When AgBiTi2O6 in R3, rhombohedral is calculated with r2SCAN meta-GGA, the ΔE_f is -2.3 eV per atom.